First-principles data

When tetragonal CsAl(CN$_2$)$_2$ (I4/mcm) is calculated with r²SCAN+rVV10, the calculated gap's slope with the logarithm of the volume is -1.68 eV, the gap's slope with pressure is 68.0 meV per GPa and the calculated least direct gap's slope with the logarithm of the volume is -2.46 eV.
When tetragonal RbAlSiS$_4$ (I$\bar{4}$) is calculated with DFT-r2SCAN, the calculated gap's slope with the logarithm of the volume is 0.13 eV, the gap's slope with pressure is -11.6 meV per GPa and the calculated least direct gap's slope with the logarithm of the volume is 0.59 eV.
When monoclinic Rb$_7$LiC$_{48}$Cl$_8$ (Pm) is calculated with r²SCAN+rVV10, the calculated gap's slope with the logarithm of the volume is 0.31 eV and the gap's slope with pressure is -9.9 meV per GPa.
When triclinic SiC$_2$F$_5$ (P$\bar{1}$) is calculated with r²SCAN+rVV10, the calculated gap's slope with the logarithm of the volume is 0.51 eV, the gap's slope with pressure is -33.7 meV per GPa and the calculated least direct gap's slope with the logarithm of the volume is 0.58 eV.
We ran DFT-r2SCAN on Pr2CoAlO6 (R-3) (remark: 4f levels left out) and found that its calculated gap's slope with the logarithm of the volume is -2.36 eV, its gap's slope with pressure is 11.4 meV per GPa and its calculated least direct gap's slope with the logarithm of the volume is -2.36 eV.